Simulation summary

ZrMoS4 (P2/m) was studied in revPBE, where its mean density of states in a window of roughly ±0.2 eV centred on EF equals 0.612 states/eV per atom. Within DFT (r2SCAN), the copper bismuth telluride CuBiTe2 (R-3m, rhombohedral) is found to have a mean density of states in a window of roughly ±0.2 eV centred on EF of 0.271 states/eV per atom and a Fermi velocity averaged over the Fermi surface of 5.887 10⁵ m/s. Within DFT (PBEsol), the yttrium platinum cadmium phosphide YPt2CdP (P4/nmm, tetragonal) is found to have a mean density of states in a window of roughly ±0.2 eV centred on EF of 0.465 states/eV per atom. intermetallic CoIrNiAl (Pmmm, orthorhombic) was studied in DFT (r2SCAN), where its mean density of states in a window of roughly ±0.2 eV centred on EF equals 0.778 states/eV per atom, its Fermi velocity averaged over the Fermi surface equals 3.302 10⁵ m/s, its spin polarization around the Fermi energy equals -44.22 % and its maximum spin magnetic moment on a single atom equals 1.796 Bohr magnetons. GeTiCSn (P3m1, trigonal) was studied in PBEsol+SOC, where its mean density of states in a window of roughly ±0.2 eV centred on EF equals 0.686 states/eV per atom and its Fermi velocity averaged over the Fermi surface equals 2.714 10⁵ m/s. Within DFT (r2SCAN), FePt3B4 (Cm) is found to have a mean density of states in a window of roughly ±0.2 eV centred on EF of 0.310 states/eV per atom, a spin polarization around the Fermi energy of -14.99 % and a maximum spin magnetic moment on a single atom of 1.282 Bohr magnetons. Within DFT (PBEsol), HfZr2CN2 (Immm) is found to have a mean density of states in a window of roughly ±0.2 eV centred on EF of 0.274 states/eV per atom. intermetallic LuPtCd2 (P4/mmm, tetragonal) was studied in DFT (PBE), where its mean density of states in a window of roughly ±0.2 eV centred on EF equals 0.479 states/eV per atom and its Fermi velocity averaged over the Fermi surface equals 6.505 10⁵ m/s. Within RPBE, HfN (F-43m) is found to have a mean density of states in a window of roughly ±0.2 eV centred on EF of 0.319 states/eV per atom and a Fermi velocity averaged over the Fermi surface of 7.446 10⁵ m/s. GeCSi6 (Cm, monoclinic) was studied in AM05, where its mean density of states in a window of roughly ±0.2 eV centred on EF equals 0.093 states/eV per atom. Within DFT (LDA), NbPF (P-6m2, hexagonal) (remark: doubtful) is found to have a mean density of states in a window of roughly ±0.2 eV centred on EF of 0.436 states/eV per atom. Within rSCAN, ordered Hf0.5Zr0.5N (P-6m2, hexagonal) (ε_biax = -1% in the (0001) plane) is found to have a mean density of states in a window of roughly ±0.2 eV centred on EF of 0.263 states/eV per atom. Within DFT (PBEsol), RuCo2MnNi4 (P-4m2) is found to have a mean density of states in a window of roughly ±0.2 eV centred on EF of 1.263 states/eV per atom, a spin polarization around the Fermi energy of 4.33 % and a maximum spin magnetic moment on a single atom of 3.105 Bohr magnetons. Within DFT (LDA), intermetallic ZrMo2Cr (P2/m, monoclinic) is found to have a mean density of states in a window of roughly ±0.2 eV centred on EF of 0.766 states/eV per atom and a Fermi velocity averaged over the Fermi surface of 4.902 10⁵ m/s. Within WC, the titanium tungsten silicide TiWSi4 (Amm2, orthorhombic) is found to have a mean density of states in a window of roughly ±0.2 eV centred on EF of 0.527 states/eV per atom. Within DFT (PBE), intermetallic AgCu2Ni (F-43m, cubic) is found to have a mean density of states in a window of roughly ±0.2 eV centred on EF of 0.463 states/eV per atom and a Fermi velocity averaged over the Fermi surface of 5.719 10⁵ m/s. Within TPSS, intermetallic NbW2Mo (P2/m, monoclinic) (ε_biax = +2% in the (001) plane) is found to have a mean density of states in a window of roughly ±0.2 eV centred on EF of 0.426 states/eV per atom and a Fermi velocity averaged over the Fermi surface of 7.471 10⁵ m/s. intermetallic PdPb2 (I4/mcm, tetragonal) ((001) biaxial strain, ε∥ = +4.5%, ε⊥ = 0) was studied in DFT (PBE), where its mean density of states in a window of roughly ±0.2 eV centred on EF equals 0.577 states/eV per atom, its ΔE vs. the undeformed cell equals 39.40 meV atom⁻¹ and its mean in-plane stress (negative in compression) equals 5.138 GPa. intermetallic AuZn2Sn2 (Ccc2, orthorhombic) (+0.75% uniaxial strain parallel to [010]) was studied in DFT (PBE), where its mean density of states in a window of roughly ±0.2 eV centred on EF equals 0.393 states/eV per atom and its applied uniaxial stress (σ > 0 for tension) equals 0.350 GPa. Within DFT (PBE), the hafnium zirconium titanium nitride HfZrTiN3 (P3m1, trigonal) (+1% uniaxial deformation along [0001], cell otherwise fixed) is found to have a mean density of states in a window of roughly ±0.2 eV centred on EF of 0.361 states/eV per atom, a ΔE vs. the undeformed cell of 1.366 meV atom⁻¹ and an applied uniaxial stress (σ > 0 for tension) of 4.103 GPa. Within DFT (PBE), RuNi2AgAl4 (R-3m) is found to have a mean density of states in a window of roughly ±0.2 eV centred on EF of 0.303 states/eV per atom. Within LAK, the niobium tantalum nitride Nb2TaN3 (P-6m2, hexagonal) (under an applied pressure of 4 GPa) is found to have a mean density of states in a window of roughly ±0.2 eV centred on EF of 0.049 states/eV per atom. Within LDA+SOC, Zn3SSeTe (P3m1, trigonal) is found to have a mean density of states in a window of roughly ±0.2 eV centred on EF of 0.248 states/eV per atom. RuCu2Al (R-3m) was studied in PW91, where its mean density of states in a window of roughly ±0.2 eV centred on EF equals 0.608 states/eV per atom. Within WC, RuCo3 (P-6m2) is found to have a mean density of states in a window of roughly ±0.2 eV centred on EF of 1.186 states/eV per atom, a Fermi velocity averaged over the Fermi surface of 2.840 10⁵ m/s, a spin polarization around the Fermi energy of -33.68 % and a maximum spin magnetic moment on a single atom of 1.767 Bohr magnetons. Within revPBE, FeB-type titanium monosilicide (Pnma, orthorhombic) ((001) biaxial strain, ε∥ = +2.25%, ε⊥ = 0) is found to have a mean density of states in a window of roughly ±0.2 eV centred on EF of 0.326 states/eV per atom. Within DFT (PBE), intermetallic TaWCo4 (F-43m, cubic) (opposite spins on successive (001) layers) (remark: doubtful) is found to have a mean density of states in a window of roughly ±0.2 eV centred on EF of 1.715 states/eV per atom, a maximum spin magnetic moment on a single atom of 0.001 Bohr magnetons and a spin polarization around the Fermi energy of -18.80 %. SiPb (P63mc, hexagonal) was studied in DFT (r2SCAN), where its mean density of states in a window of roughly ±0.2 eV centred on EF equals 0.046 states/eV per atom. Within rVV10, AgAl (R-3m) is found to have a mean density of states in a window of roughly ±0.2 eV centred on EF of 0.294 states/eV per atom. intermetallic Ta5Mo3 (R32, rhombohedral) was studied in DFT (PBEsol), where its mean density of states in a window of roughly ±0.2 eV centred on EF equals 1.065 states/eV per atom. calcium trisulfide (Pmm2, orthorhombic) was studied in DFT (r2SCAN) (remark: doubtful), where its mean density of states in a window of roughly ±0.2 eV centred on EF equals 0.147 states/eV per atom. Within TPSS, PtPdGeSi (P21/m, monoclinic) is found to have a mean density of states in a window of roughly ±0.2 eV centred on EF of 0.269 states/eV per atom.